First-principles data

Mo4S5SeTe2, two-dimensional structure
functional: PET-OMAD-S (machine-learned potential)
energy of mixing from Mo2S3Te and Mo2Se3Te as such sheets: 2.609 meV/atom

Mo4SSe5Te2, two-dimensional structure
functional: PET-OMAD-S (machine-learned potential)
energy of mixing from Mo2S3Te and Mo2Se3Te as such sheets: 1.951 meV/atom